First-principles data

Li–Cs pair (neutral atoms, isolated), spin-polarized (unrestricted), lowest state found by scalar-relativistic r2SCAN → spin-squared expectation value ⟨S²⟩ at 0.1 Å 0.00, spin-squared expectation value ⟨S²⟩ at 0.125 Å 2.01, spin-squared expectation value ⟨S²⟩ at 0.15 Å 2.00, spin-squared expectation value ⟨S²⟩ at 0.2 Å 2.00, spin-squared expectation value ⟨S²⟩ at 0.25 Å 2.00, spin-squared expectation value ⟨S²⟩ at 0.3 Å 2.00
an isolated pair of neutral S and Mo atoms, lowest electronic state found, spin-unrestricted by scalar-relativistic r2SCAN → spin-squared expectation value ⟨S²⟩ at 0.2 Å 2.07, spin-squared expectation value ⟨S²⟩ at 0.25 Å 2.07, spin-squared expectation value ⟨S²⟩ at 0.3 Å 2.05, spin-squared expectation value ⟨S²⟩ at 0.35 Å 6.00, spin-squared expectation value ⟨S²⟩ at 0.4 Å 0.00, spin-squared expectation value ⟨S²⟩ at 0.45 Å 0.00
Ag–Re pair (neutral atoms, isolated), spin-polarized (unrestricted), lowest state found by scalar-relativistic r2SCAN → spin-squared expectation value ⟨S²⟩ at 0.9 Å 2.02, spin-squared expectation value ⟨S²⟩ at 1 Å 2.02, spin-squared expectation value ⟨S²⟩ at 1.1 Å 2.04, spin-squared expectation value ⟨S²⟩ at 1.2 Å 2.01, spin-squared expectation value ⟨S²⟩ at 1.3 Å 2.01, spin-squared expectation value ⟨S²⟩ at 1.4 Å 6.01
Na–Zr pair (neutral atoms, isolated), spin-polarized (unrestricted), lowest state found by scalar-relativistic r2SCAN → spin-squared expectation value ⟨S²⟩ at 1.8 Å 3.85, spin-squared expectation value ⟨S²⟩ at 2 Å 3.86, spin-squared expectation value ⟨S²⟩ at 2.2 Å 3.88, spin-squared expectation value ⟨S²⟩ at 2.4 Å 3.91, spin-squared expectation value ⟨S²⟩ at 2.6 Å 3.97, spin-squared expectation value ⟨S²⟩ at 2.8 Å 4.04